Calculations on outward diffusion of N at the ferromagnetic Ni(111) surface (2.1 N atoms/nm², from its most stable site up to 2.15 Å deep to that on the surface) with RPBE + harmonic transition-state theory on rescaled rev-vdW-DF2 geometries and vibrations (remark: the same calculation in rev-vdW-DF2 missed its lab check) yield a log10 of the rate constant in s⁻¹ (200 °C) of 7.9, a log10 of the rate constant in s⁻¹ (300 °C) of 8.8 and a log10 of the rate constant in s⁻¹ (400 °C) of 9.5.

Calculations on an As atom occupying an O lattice site (AsO) in corundum (Al₂O₃) (total magnetic moment 1 μB for q = +2 and 0 μB for q = +1) with r2SCAN (remark: one charge is never the lowest (negative U); such values missed their lab check) yield a relaxation energy (charge +2, from the geometry of charge +1) of 1.29 eV, a Huang Rhys factor (charge +2, from the geometry of charge +1) of 26, an effective phonon energy (charge +2, along the +2/+1 configuration coordinate) of 39 meV, a relaxation energy (charge +1, from the geometry of charge +2) of 1.42 eV, a Huang Rhys factor (charge +1, from the geometry of charge +2) of 30 and an effective phonon energy (charge +1, along the +2/+1 configuration coordinate) of 39 meV.

Calculations on an In atom (bonded to 5 O; 2.75 Å from the defect) at interstitial H (charge -1; as H on metal; nearest metals Zn at 1.7 Å, In at 2.0 Å, In at 2.8 Å, Zn at 3.1 Å and Ga at 3.4 Å) in amorphous In-Ga-Zn-O (In:Ga:Zn = 1:1:2) with HSE06 on r²SCAN geometries (remark: such values missed their lab check, which had only other elements; a learned potential made the glass; usually not the lowest form at this charge; the sign means little, as η is near 1) yield a quadrupole coupling C_Q of ¹¹⁵In of -221 MHz.

Calculations on a surface F atom (bonded to Hf; 0.5 Å below the adsorbate-free surface's top heavy atom) beside intact adsorbed ClF3 on surface-fluorinated (-111)-oriented monoclinic HfO₂ (fluorine areal density 18.3 nm⁻²) (θ = 0.76 nm⁻²) with PBEsol ΔSCF on r²SCAN+rVV10 geometries (remark: its lab check passed, but had no case like this; the surface is metastable, as it has a lower form; partly dissociated, with a bond stretched by over 18%; a bond of the surface opens) yield a core-level F 1s binding energy (from the vacuum level of the adsorbate-free surface, calibrated to one measured line) of 691.07 eV.

Calculations on an O vacancy near the interface of ZrO₂/SiO₂ on the Si(001) substrate (amorphous SiO₂ at its second interface with ZrO₂ (interface 3), 0.4 Å into the SiO₂, site with 1 bonds to Si and 2 to Zr) with TASK (remark: one site in one model; a metastable level in HSE06; not converged with the cell's size; the same calculation in HSE06 missed its lab check) yield a transition level above valence band of Si (+2/+1) of 0.54 eV.

Calculations on NaCl-type GaN with 12.5% Be and 12.5% Hf substitution on the cation sublattice (unstressed, disorder represented by a single Ga₃₆Be₆Hf₆N₄₈ quasirandom cell) with r2SCAN (remark: not checked against measurements) yield a lattice constant a of 4.278 Å.

With RPBE//rev-vdW-DF2, we obtain for the reaction MoH2(EtCp)2* → MoH2(EtCp)* + (EtCp)* on Mo(110) precovered with 9.1 CO per nm² (surface cell area 1.75 nm²) (remark: an adsorbate's ring lies on the surface, and has nearly left its metal; an adsorbed state may be short-lived; the barrier may be far too high, as the path may not begin at the reactant's lowest pose; the barrier may be far too high, as the top wasn't joined to the reactant; no saddle, as the path falls straight to the products; the reactant is unbound in this method, so this means little) an energy of the proposed path's top above the adsorbed reactant of 0.92 eV.

With binary-encounter-Bethe (BEB) theory on G0W0 levels//ωB97X-D3(BJ), we obtain for gaseous BMe3(AsH3) (name: (arsine)trimethylboron) (remark: not checked against measurements) an electron energy at the peak of the ionization cross section of 66 eV.

With TASK, we obtain for an As vacancy near the interface of pseudomorphic In0.5Ga0.5As on InP(001) (9.6 Å into the In0.5Ga0.5As from interface 2, at a site bonded to 2 Ga + 2 In) (remark: one site in one model; a metastable level in HSE06; the same calculation in HSE06 missed its lab check) a transition level above valence band of In0.5Ga0.5As (+1/0) of 0.69 eV.

With TASK, we obtain for a regular Si-Si bond with 2 added H in the interfacial region of Si₄O₅N₂ on Si(001) (Si side of interface 1, d = 1.0 Å) (remark: one site in one model; one charge is only metastable; its rebonding leaves an atom further out short of a bond; the defect moves or rebonds away from this site; the same calculation in HSE06 missed its lab check) a transition level above valence band of Si (+1/0) of -1.23 eV.

Calculations on a regular Si-O bond near the interface of SiO₂ on Si₀.₅Ge₀.₅(001) strained to Si (0.8 Å into the amorphous SiO2 from interface 1, total charge 0, reaction: Si-O + H2 → Si-H + H-O) with r2SCAN (remark: one path at one site in one model; only H's modes are counted; not checked against measurements) yield a zero-point correction to the forward barrier (with hydrogen) of 0.127 eV, a zero-point correction to the forward barrier (with deuterium) of 0.090 eV, a zero-point correction to the reverse barrier (with hydrogen) of -0.109 eV, a zero-point correction to the reverse barrier (with deuterium) of -0.077 eV, a zero-point correction to the reaction energy (with hydrogen) of 0.236 eV and a zero-point correction to the reaction energy (with deuterium) of 0.167 eV.

With PBEsol, we obtain for interstitial B at the Si-terminated CoSi₂(111)/N-terminated WC-type TaN(0001) coincidence interface (area per solute 0.86 nm², supercell with 7:12 surface cells, rotation angle 10.9°, in-plane strains in TaN of -2.2% and -2.2%) (remark: the same calculation in r2SCAN missed its lab check; an idealized interface, with no sites tried inside the TaN; it's nearly two separate defects in one place; a lower structure may exist; the clean interface may be only metastable; on the faces it's nearly two separate defects; the conductor would break within itself first; the fracture surfaces are metastable) a Rice-Wang change in the work of separation per solute atom (negative if embrittling) (solute on the CoSi2 fracture surface) of 0.54 eV.